Simulation summary

the reaction CH3CH2CH* → CH3CH2C* + H* on Si-terminated Mo3Si(110); RPBE//rev-vdW-DF2; ETS − EIS, with the adsorbed reactant as initial state: 0.48 eV
substitutional Mn on the W site with an adjacent H adatom in freestanding single-layer 2H-WS2; r2SCAN+rVV10 (remark: such values missed their lab check); charge-state transition level (2−/−) referenced to the VBM: 2.78 eV; charge-state transition level (2−/−) under the CBM: -0.80 eV; charge-state transition energy E(-1/-2) on the absolute vacuum scale: -3.18 eV
perovskite modification of LaAlO3, epitaxial (001) film, -2% in-plane biaxial strain, I4/mcm symmetry, axes apc ≤ bpc; r2SCAN+rVV10 (remark: not checked against measurements); lattice parameter a: 3.705 angstrom; b-axis length: 3.705 angstrom; lattice parameter c: 3.850 angstrom; cell volume per formula unit: 52.85 Å3; average bond angle at the anions bridging octahedra: 172.0 °
wurtzite CdSe (space group P6_3mc), F dopant on a Se site (F_{Se}); DD-RSH-CAM (remark: this method missed its lab check); highest stable defect charge state: 1 e; lowest stable charge state: 0.00 e
reaction AlH2(Cp)* → AlH2* + (Cp)* on Al-terminated Al3Ti(110); optB88-vdW//rev-vdW-DF2 (remark: this method puts whole depositions too far uphill); reaction energy with each species adsorbed separately: 0.47 eV
the gas-phase addition WOF4 + N2H4 → W(NH2NH)(OH)F4; transition-state theory with Eckart tunneling on CCSD(T)//ωB97X-D3(BJ) (remark: not checked against measurements; may be far slower at low pressure; its basis overbinds saddles with such heavy atoms, so the barrier is probably too low); log10 k_HPL at 100 °C (k in cm³/molecule/s): -21.3; log10 k_HPL at 200 °C (k in cm³/molecule/s): -20.1; log10 k_HPL at 300 °C (k in cm³/molecule/s): -19.2; log10 k_HPL at 400 °C (k in cm³/molecule/s): -18.6
clean Mo(110) vs. amorphous SiO2 with 4.1 OH/nm², initial uptake of MoCl5 after the inhibitor HCOOH (100 Pa; a layer with a one-molecule gap in each cell wherever it stays), P_prec = 10 Pa; transition-state theory on r2SCAN+rVV10 (no better than guessing on published processes) (remark: this method missed its lab check on sticking probabilities; first steps on ideal surfaces, not a film's selectivity; one patch of a glass that a learned potential made; the limits are for a further step that takes 1 s or no time; the slab has a lower form; this approach missed its lab check on selectivity; uptake on SiO2 may be too low); lower limit of log10 of the uptake-rate ratio Mo(110)/SiO2 at 250 °C: 8.5; upper limit of the log10 uptake-rate ratio Mo(110)/SiO2 at 250 °C: 11.8
the aqueous cleavage of the Si-H bond of SiH(SiH3)2-H (a cluster model of silicon) by H2F3⁻, 3 further explicit waters, etchant at 1 mol/L, associative path; ωB97M-V/SMD//B3LYP-D4 (remark: this method missed its lab check); free energy of activation ΔG_act (25 °C, max. rise from reactants or any prior minimum): 80.4 kJ mol⁻¹; log10 of the Eyring rate constant per bond (s⁻¹) at 25 °C and 1 M etchant: -1.3; Eyring log(k2/M⁻¹ s⁻¹) per bond at 25 °C and infinite dilution: -1.3
P4mm PbZr0.5Ti0.5O3(001) ferroelectric capacitor with NbO2-terminated SrNbO3(001) top and bottom electrodes in short circuit, 17 cation planes thick, ending in PbO, ordered alloy, cubic perovskite SrNbO3 strained to fit the film, abrupt single-domain model; spin-polarized r2SCAN+rVV10 on geometries relaxed without spin (remark: the same calculation in HSE06 missed its lab check; sensitive to spin; carriers spilled into the film in r2SCAN+rVV10, so barriers and fields reflect a pinned band edge, not the interface); conduction-band offset from the electrode Fermi level (P away from the interface): 0.07 eV; n-type Schottky barrier with polarisation pointing towards the interface: -0.28 eV; p-type SBH (polarization away from the interface): 2.74 eV; p-type SBH (polarization into the interface): 3.09 eV
an As dangling bond (backed by one Al, one Ga and one In) with added F near the interface of Al2O3 on As-terminated In0.5Ga0.5As(001), 0.8 Å into the In0.5Ga0.5As from interface 2, the lower As-terminated (001) face of In0.5Ga0.5As against Al2O3; HISS (remark: one site in one model; the defect moves or rebonds away from this site; the site was built around H, so may be tight; a lower structure may be missing; the passivant doesn't stay bonded at the defect; not checked against measurements); Eb vs. free F atom (EF = EV of In0.5Ga0.5As, positive when bound): 3.50 eV; BE w.r.t. free F atom (positive = bound, midgap EF in In0.5Ga0.5As): 4.34 eV
reaction AlH2(Me-amd)* → AlH(Me-amd)* + H* on Rh(111), Me-amd: N,N'-dimethylacetamidinate; r2SCAN+rVV10//rev-vdW-DF2 (remark: this method puts whole depositions too far uphill; a bond is so stretched that an adsorbate may be little more than its pieces; the slab's lower magnetic state isn't used); reaction energy with each species adsorbed separately: -0.13 eV
the gas-phase reaction IrH(CO)4 → IrH(CO)3 + CO; optB88-vdW//PBE0-D3(BJ) (remark: not checked against measurements); ΔH_rxn at 298 K: 104.7 kJ mol⁻¹
cubic AlP, Sb dopant on a P site (Sb_{P}); r2SCAN with HSE06 band edges; highest stable defect charge state: 1 e; lowest stable charge state: 0.00 e
gas-phase reaction Sr(iPr-fmd)2 → Sr(iPr-fmd) + iPr-fmd, iPr-fmd: N,N'-diisopropylformamidinato; a collision-limit estimate on ωB97M(2)//PBE0-D3(BJ) (remark: not checked against measurements); log10 of the upper limit to the high-pressure-limit rate constant (s⁻¹) at 200 °C: -25.5; log10 of the upper limit to the high-pressure-limit rate constant (s⁻¹) at 300 °C: -17.4; log10 of the upper limit to the high-pressure-limit rate constant (s⁻¹) at 400 °C: -11.7
elementary step RuO(C2H5)F3* + H* → RuOF3* + C2H6* on Ru(0001); harmonic transition-state theory on r2SCAN+rVV10//rev-vdW-DF2 (remark: the same calculation in rev-vdW-DF2 missed its lab check on barriers; only an estimate, as no saddle converged); log10 k_fwd (s⁻¹ per site, unit coverages) at 200 °C: -1.1; log10 k_fwd (s⁻¹ per site, unit coverages) at 300 °C: 1.5; log10 k_fwd (s⁻¹ per site, unit coverages) at 400 °C: 3.3; 300 °C reverse rate constant per site at unit coverages, log10(k/s⁻¹): 2.4
clean dimer-reconstructed Si(001)-2×1, four dimers per supercell, reaction SiH4(g) → SiH3* + H* (dissociative adsorption) at the two atoms of one dimer (bare Si and bare Si), 1.18 nm² supercell; transition-state theory on HSE06-D3(BJ)//r2SCAN+rVV10 (remark: r2SCAN+rVV10 missed its lab check on barriers); log10(k/s⁻¹) from the adsorbed state at 800 °C: 10.8; log10(k/s⁻¹) from the adsorbed state at 1000 °C: 11.0